Within r2SCAN+rVV10, the coincidence interface of Cu(111) with two sheets of 2H-MoS2 (domain-matched at 19:12 surface unit cells, 6.6° twist, MoS2 carrying strains of -0.2% and -0.2%) (remark: an idealized interface) is found to have a shortest Cu-Mo distance across the interface of 3.98 Å and a shortest Cu-S distance across the interface of 2.30 Å.